Computed values

We ran PBEsol on Pr2O2Te [I4/mmm] and found that its energy to lift an f electron into the empty bands, in the Hubbard-I limit is 4.9 eV.
When Sr3EuRhO6 [R-3c] is calculated with PBEsol, the energy to lift an f electron into the empty bands, in the Hubbard-I limit is 7.3 eV.
When PaTe3 [P2_1/m] is calculated with PBEsol, the energy to lift an f electron into the empty bands, in the Hubbard-I limit is 1.5 eV.
We ran PBEsol on CeNiSn [Pnma] and found that its energy to lift an f electron into the empty bands, in the Hubbard-I limit is 1.5 eV.